DFT results

According to r2SCAN on r2SCAN+rVV10 geometries, a surface N atom (bonded to 2 H and Si, and to Si of the adsorbate; donating an H bond to N; level with the adsorbate-free surface's top heavy atom) beside intact adsorbed SiCl4 on β-Si3N4(0001) termination carrying 6.0 NH2 + 6.0 NH per nm² (adsorbed at an areal density of 0.67/nm²) has a ground-state QTAIM charge of N of -1.80 e and a Bader charge of N with the core hole (hole charge included) of -1.56 e.